Within r2SCAN+D3(BJ), a sheet of WSeTe (C2/m) (4 layers) is found to have a work function of 4.70 eV.